Cu_W substitutional defect in amorphous W39Si23N38, averaged over sites; PBEsol on r²SCAN geometries (remark: not checked against measurements; a learned potential made the glass; sites were chosen for an easy hop of the host's atom); ΔE‡ for the hop into a neighboring W vacancy: 0.91 eV
amorphous InGaZnO4, Zn atom (neighbours O at 1.92, 1.99, 2.05 and 2.06 Å; nearest metal Ga at 2.76 Å; 2.27 Å from the defect) at interstitial H (charge +1; as a hydroxyl; nearest metals Zn at 2.3 Å, Zn at 2.3 Å, Zn at 2.5 Å, In at 2.6 Å and Ga at 2.9 Å); r²SCAN ΔSCF (remark: not checked against measurements; a learned potential made the glass; without the cell's charged background, about 0.2 eV higher per unit of positive charge); Zn 2p core-level binding energy shift relative to the Zn average in the defect-free film: 0.67 eV
cubic BAs [F-43m], interstitial Si, with the pure elements as reservoirs; rev-vdW-DF2 with HSE06 band edges (remark: a lower state may be missing; not checked against measurements); E_form (EF at midgap): 7.55 eV; defect charge state q (EF at midgap): 2 e
Ti atom dissolved interstitially in amorphous WN, geometry-optimized from the largest cavities, site average; RPBE on r²SCAN geometries (remark: the same calculation in r2SCAN missed its lab check; a learned potential made the glass; single hops understate the barrier to diffusion); lowest hopping barrier (single jump): 1.35 eV; dissolution energy at the saddle point of the lowest-barrier hop, relative to bulk Ti: -0.58 eV
P63mc 4H-SiC with 6.25% As occupancy of the C sublattice (3.0×10²¹ cm⁻³), neutral dopants periodically arranged on hexagonal sites (4 Si neighbors, symmetry 3m), undoped lattice constants from r2SCAN, SOC omitted; r2SCAN (remark: not checked against measurements; another form is close in energy, and other methods may prefer it; its carriers are neither clearly free nor bound; the valence band edge is ill-defined); computed mean energy of the second-lowest impurity band in the gap (above the valence band edge): 2.17 eV; computed bottom of the second-lowest impurity band in the gap (above the valence band edge): 1.08 eV; computed top of the second-lowest impurity band in the gap (above the valence band edge): 2.73 eV; filling of the second-lowest impurity band in the gap: 50 %; share on As of the second-lowest impurity band in the gap: 9 %; share on As's neighbors of the second-lowest impurity band in the gap: 32 %
pseudomorphic Nb on clean TiN(100); PBEsol (remark: the same calculation in r2SCAN+rVV10 missed its lab check on wetting); layer 1 addition energy per atom, relative to the equilibrium bulk metal (negative: wets): 0.73 eV; energy change per atom on transferring metal from its unstrained bulk to monolayer 2: 0.21 eV; energy change per atom on transferring metal from its unstrained bulk to monolayer 3: 0.21 eV; Δγ = (EML/sub − E_sub − N E_bulk)/A: 1.30 J/m²
Si DB with three Si nearest neighbours near the interface of Si(001)/SiO2/HfO2, 0.4 Å into the Si from interface 1, the upper (001) face of Si against SiO2, total charge 0, reaction: Si-H → bare Si + H in a nearby bond; r²SCAN + transition-state theory with a kT/h prefactor (remark: one path at one site in one model; the same calculation in HSE06 missed its lab check); log10 of the zero-point-energy-corrected forward reaction frequency in Hz (s⁻¹) at 125 °C: -17.0; log10 of the zero-point-energy-corrected forward reaction frequency in Hz (s⁻¹) at 400 °C: -4.5
amorphous In-Ga-Zn-O (In:Ga:Zn = 1:3:2), Ga atom (bonded to 4 O; 3.95 Å from the defect) at interstitial H (charge -1; as a hydroxyl; nearest metals Zn at 2.6 Å, In at 2.6 Å, In at 2.7 Å, Ga at 3.0 Å and Ga at 3.1 Å); r2SCAN (remark: not checked against measurements; a learned potential made the glass; metals trap two of the electrons, and in HSE06 such forms are almost never as stable as charge +1; without the cell's charged background, about 0.2 eV higher per unit of positive charge; with the core hole its sign may differ); Ga 1s XPS binding energy shift (initial-state approximation) referenced to the mean of all Ga sites in the defect-free film: 0.09 eV; initial-state Ga 1s core-level binding energy shift relative to the same atom in the defect-free structure: 0.01 eV
Mg_Ga+H near the a-SiO2/a-InGaZnO4 interface (model 2), in the amorphous InGaZnO4, 3.9 Å away from interface 1; TASK (remark: one site in one model; one charge is only metastable; the glass itself may hold the carrier; the same calculation in HSE06 missed its lab check); (+2/+1) charge transition level above the a-InGaZnO4 VBM: -0.02 eV; (+2/0) charge transition level above the a-InGaZnO4 VBM: -0.10 eV; (+1/0) charge transition level above the a-InGaZnO4 VBM: -0.19 eV
amorphous In-Ga-Zn-O (In:Ga:Zn = 2:1:1), O atom (neighbours Ga at 1.82 Å (which has 4 O), In at 2.08 Å (5 O), In at 2.23 Å (6 O); 3.39 Å from the defect) at an O vacancy (charge 0; the missing O was bonded to 3 In and 1 Zn; nearest metals Zn at 1.7 Å, In at 1.8 Å, In at 2.2 Å, In at 2.6 Å and Zn at 3.5 Å); r²SCAN with a full core hole (remark: such values missed their lab check; a learned potential made the glass); shift in the O K-edge absorption threshold with respect to the same atom without the defect: -0.28 eV; shift in the center of gravity of the O K-edge absorption relative to the same atom without the defect: 0.06 eV
sapphire (Al2O3), pair made of C at the Al position and a native O interstitial, lowest-energy configuration for each charge state; DD-r²SCAN (remark: not checked against measurements); (+/-) defect level above the top of the valence band: 4.04 eV; d(ET − EV)/dp, +1/-1 level: 17 meV/GPa; ∂(E_CBM − ε(+1/-1))/∂P: 33 meV/GPa
charge-compensated Co-doped HfO2, space group Pbcn (No. 60), 9.38% cation-site doping, 4.69% of O sites vacant, unstressed, disorder represented by a single Hf29Co3O61 quasirandom cell; HSE06 on r²SCAN+rVV10 geometries (remark: not checked against measurements); ΔE_HOMO relative to the polar Pca2_1 phase, aligned at the anions: -0.17 eV; E_CBM − E_CBM(polar Pca21 phase), aligned at the anions: 0.00 eV
dissociative ionization of gaseous SiCl3(NH2) to SiCl3⁺ + NH2 + 2e⁻ by electron impact; PBE0-D3(BJ)//ωB97X-D3(BJ) (remark: not checked against measurements); thermodynamic threshold energy at 0 K: 12.43 eV
anatase TiO2 with 2 Ga for Ti and 1 Mo for Ti in 8 formula units, lowest arrangement found, stress-free, space group Cm, the ideal anatase cell's axes a ≤ b; LDA (remark: the same calculation in PBEsol on the r2SCAN+rVV10 structure missed its lab check); high-frequency dielectric constant along a: 6.23; b-axis optical permittivity: 6.16; high-frequency dielectric constant along c: 5.92
Mo in place of one Ru atom 4.4 Å below the Ru(10-11) surface; rev-vdW-DF2; height of Mo relative to the top atomic plane of the clean surface: -4.36 Å; Δr(Mo) relative to the lattice site: 0.01 Å; Mo–Ru nearest-neighbour distance: 2.65 Å; atoms-in-molecules (AIM) charge of molybdenum: 0.75 e; maximum host-atom displacement: 0.02 Å
slab model of the orthorhombic Pca21 HfO2 (001) surface (free-standing, 6 cation layers), polar axis along c, 1×2 supercell (52 Å²) with 2 OH⁻ adsorbed on the positive surface and 2 H⁺ on the negative surface, 2 Lu substituting for Hf and 1 oxygen vacancy, dopants in the outermost cation layer of the positive polar surface; r²SCAN on r²SCAN+rVV10 geometries (remark: the same calculation in r2SCAN+rVV10 missed its lab check; includes a lasting rearrangement of the host); segregation energy from the film's middle (negative if favorable): 0.079 eV per Lu